First-principles data

With PBEsol ΔSCF on r²SCAN+rVV10 geometries, we obtain for an N atom (bonded to 2 C and Si, and to Hf of the surface) of intact adsorbed SiH2(NMe2)2 on hydroxylated (-111) face of monoclinic-phase HfO2 bearing 2.3 terminal and 2.3 bridging OH groups per square nanometer (adsorbate coverage of 0.76 per nm²) (remark: not checked against measurements; a bond of the surface opens) a core-level N 1s binding-energy shift (relative to N bonded to 2 C and Si in gaseous SiH2(NMe2)2) of -0.23 eV. Calculations on the (Hf_Si + Hf_Si) complex in beta-Si3N4 (charge -2, atom: N with 1 Si at 1.63 Å and 2 Hf at 1.99 to 2.00 Å, 2.0 Å from the defect) with r²SCAN ΔSCF (remark: such values missed their lab check) yield a N 1s core-level shift relative to the same site in the perfect crystal of -2.96 eV, a N 1s XPS chemical shift vs. the mean of all nitrogen sites in the defect-free crystal of -2.86 eV, a N 1s BE shift due to initial-state effects, relative to the same lattice site in the pristine bulk of -2.46 eV and a final-state term of the N 1s CLS (referenced to the equivalent site in the defect-free bulk) of -0.50 eV. Calculations on an N atom (bonded to 2 C and Hf; N-C 1.45 Å, N-Hf 2.06 Å) of intact adsorbed HfCp(NMe2)3 on 2×1-reconstructed Si(100) slab with both atoms of every dimer singly F-terminated (adsorbate coverage of 0.85 per nm²) with HSE06 ΔSCF on r²SCAN+rVV10 geometries (remark: not checked against measurements; partly dissociated, with a bond stretched by over 18%; at best metastable, as a reacted form is lower) yield a N 1s CLS referenced to N bonded to 2 C and Hf in free CpHf(NMe2)3, average of 3 like atoms of 0.62 eV. With PBEsol ΔSCF on r²SCAN geometries, we obtain for the (Be_i + Sc_Ga) complex in α-GaN (charge +2, atom: N with 1 Be at 1.63 Å, 3 Ga at 2.02 to 2.03 Å and 1 Sc at 2.16 Å, 1.6 Å from the defect) (remark: such values missed their lab check) a ΔBE(N 1s) vs. defect-free bulk of 1.08 eV. Calculations on an N atom (bonded to 2 C) of intact adsorbed 1,2,4-triazole on hydroxylated (-111) face of monoclinic-phase ZrO2 bearing 4.5 bridging OH groups per square nanometer (adsorbate coverage of 0.75 per nm²) with PBEsol ΔSCF on r²SCAN+rVV10 geometries (remark: not checked against measurements) yield a core-level N 1s binding-energy shift (relative to N bonded to 2 C in gaseous triazole) of -0.91 eV. With r²SCAN ΔSCF on HSE06 geometries, we obtain for an N atom (bonded to 3 Ga at 1.91 to 1.95 Å and 1 Al at 1.92 Å; 2.3 Å from the defect's centre; 6.1 Å into the Al0.25Ga0.75N from the interface at the Ga face (0001) of GaN) at interstitial H (charge -1; 4.8 Å into the Al0.25Ga0.75N from the interface at the Ga face (0001) of GaN) in a stack of Al0.25Ga0.75N grown pseudomorphically on GaN(0001) (remark: atoms' shifts narrowly missed their lab check; one small model of the interface; the alloy is an ordered stand-in; includes this model's interface dipole) a ΔBE(N 1s) vs. the interior average of defect-free GaN of -0.63 eV.